DFT results

formula  symmetry  functional  formation energy E_f of the most favorable swap defect between two different elements [eV]
NaMgBO3  C2/c  DFT-r2SCAN  1.25